Simulation summary

Zn$_2$Ga$_2$S$_5$ (C2)
functional: hybrid DFT (HSE06)
computed band gap: 3.4 eV

Bi$_4$Ti$_3$O$_{12}$ (Cc)
functional: hybrid DFT (HSE06)
computed band gap: 3.8 eV
experiment: Bi4Ti3O12 (phase not stated): band gap 3.2 eV

Hg$_2$GeSiAs$_4$ (I$\bar{4}$)
functional: hybrid DFT (HSE06)
computed band gap: 0.1 eV

KCuNpS$_3$ (Cmcm)
functional: hybrid DFT (HSE06)
computed band gap: 2.0 eV

Tl$_8$TiO$_6$ (R$\bar{3}$)
functional: hybrid DFT (HSE06)
computed band gap: 1.3 eV

Ba24Ca47Si3P46 (P31m)
functional: LAK
computed band gap: 1.0 eV

CuV$_3$O$_8$ (P$\bar{1}$)
functional: hybrid DFT (HSE06)
computed band gap: 2.4 eV

Cs2O (Pnnm)
functional: hybrid DFT (HSE06)
computed band gap: 2.1 eV
experiment: Cs2O (R-3m): band gap 2.0 eV (n-type)